First-principles data

Within hybrid DFT (HSE06), Ce2Si2O7 [P21/c] is found to have a calculated smallest direct band-gap energy Eg,dir of 4.36 eV.

Within r2SCAN+rVV10, CaZnTeSe [R3m] is found to have a calculated smallest direct band-gap energy Eg,dir of 1.97 eV.

When Ba3ZnTa2O9 (P-3m1) is measured, the density is 7.944 g/cm³ (perovskite, theoretical density from lattice constants). Within r2SCANh, BZT (Ba3ZnTa2O9) is found to have a calculated smallest direct band-gap energy Eg,dir of 5.01 eV, a density ρ of 7.97 g/cm^3 and an energy relative to competing phases of -47 meV per atom.

CaAs2 [I4122] was studied in hybrid DFT (HSE06), where its calculated smallest direct band-gap energy Eg,dir equals 0.88 eV.